diamond (C), B at a substitutional site paired with Be at a substitutional site (B_C–Be_C), charge -1, atom: Be with 3 C at 1.60 Å and 1 B at 2.02 Å, part of the defect by HSE06 ΔSCF on r2SCAN geometries (remark: such values missed their lab check, which had only other elements; one k-point can split like atoms by about 0.3 eV) → Be 1s core-level binding energy shift relative to substitutional Be on the C site in charge state -2 3.15 eV
zinc-blende AlAs, Be at the Al position paired with a missing As atom (Be_Al–V_As), charge 0, atom: Be with 3 As at 2.21 to 2.22 Å, part of the defect by PBEsol ΔSCF on r2SCAN geometries (remark: such values missed their lab check, which had only other elements; one k-point can split like atoms by about 0.3 eV) → Be 1s core-level binding energy shift relative to substitutional Be on the Al site in charge state -1 0.77 eV